First-principles data

crystal, symmetry, system, theory, remark, result, experiment
Cu2O, Pn-3m, at 8 GPa, hybrid DFT (HSE06), -, theoretical direct band gap 2.140 eV, "Cu2O (cuprite, Pn-3m) at ambient pressure: band gap = 2.1 eV"
Bi3 O2 S3, I4/mmm, uniaxial [100] strain of -3%, rVV10, -, strain energy 5.591 meV per atom; axial stress under uniaxial loading (tensile positive) -2.760 GPa, -
Ge1 Pb1 Sn8, P4/m, -, HSEsol, doubtful, electronic DOS in a window of about ±0.4 eV centered on the Fermi energy 0.379 states/eV per atom, -
Al1 Te1, Fm3̄m, "[001] axis strained by +1.5%, remaining dimensions unchanged", LDA+SOC, -, theoretical band-gap energy 0.00 eV, -